| Crystal | System | Theory | Remark | Result |
|---|---|---|---|---|
| Mn-for-Al substitution at the (112)[11̄0] symmetric tilt grain boundary in the θ phase CuAl₂ | one segregated atom for every 0.83 nm² of boundary | PBEsol | not checked against measurements; the fracture surfaces are metastable | Rice-Wang strengthening energy per solute atom (positive = strengthening, negative = embrittling), solute in its most stable site on either fracture surface 0.32 eV |
| amorphous In-Ga-Zn-O (In:Ga:Zn = 4:2:3) | Zn atom (bonded to 5 O; to 4 O without the defect; 3.64 Å from the defect) at interstitial H (charge -1; as H on metal; nearest metals In at 1.7 Å, In at 2.1 Å, Zn at 2.9 Å, Ga at 3.0 Å and In at 3.1 Å) | LAK on r²SCAN geometries | such values missed their lab check; a learned potential made the glass; usually not the lowest form at this charge | ⁶⁷Zn quadrupole coupling C_Q (eQV_zz/h) 20.4 MHz |
| gaseous BH3(PMe3) | name: trihydrido(trimethylphosphine)boron | binary-encounter-Bethe (BEB) theory on Hartree-Fock orbitals with an ωB97M-V threshold | not checked against measurements | total cross section for ionization by electron impact at 10 eV 0.00438 Å²; total cross section for ionization by electron impact at 12 eV 0.528 Å²; total cross section for ionization by electron impact at 15 eV 1.95 Å²; total cross section for ionization by electron impact at 20 eV 5.29 Å²; total cross section for ionization by electron impact at 30 eV 10.4 Å²; total cross section for ionization by electron impact at 50 eV 14.3 Å² |
| reactant complex for HfCl₄ + SiH(OSiH₃)₃ → Hf(Si(OSiH₃)₃)Cl₃ + HCl in the gas phase | singlet; second reactant: a molecular model of a hydride; surface modeled: silica | PW6B95-D3(BJ)//ωB97X-D3(BJ) | not checked against measurements | 298 K enthalpy referenced to the isolated reactants -78.1 kJ mol⁻¹ |
| gaseous CCl2⁺ | doublet, cation of: dichloromethylene | ωB97X-D3(BJ) | - | C–Cl distance (center to ligand) 1.583 Å; Cl–C–Cl valence angle 136 ° |
| process CoCl(CO)₃(g) + e⁻ → Co(CO)₃(g) + Cl⁺(g) + 2e⁻ | - | PBE0-D3(BJ)//ωB97X-D3(BJ) | not checked against measurements; a ground state's spin is unsure | thermodynamic threshold energy at 0 K 16.44 eV |
| entrance-channel complex of the gas-phase IrF₆ + SiH₃N(CH₃)₂ → Ir(N(CH₃)₂)F₅ + SiH₃F exchange reaction | 2S + 1 = 4 | ωB97X-D3(BJ) | - | separation of the silicon and fluorine atoms between which the reaction forms a bond 2.36 Å; MBO(Si–F) for the bond formed during the reaction 0.16 |
| polar orthorhombic (Pca21) HfO₂ with Y on 12.5% of the cation sites and compensating vacancies on 3.12% of the O sites | (001)-oriented film, ε = 0% (biaxial), one Hf₂₈Y₄O₆₂ special quasirandom structure, monodomain, x1 along the long cell axis, x3 along P referenced to fluorite | r²SCAN+rVV10 | not checked against measurements | C11 352 GPa; C22 386 GPa; C33 391 GPa; C23 134 GPa; C13 118 GPa; C12 150 GPa |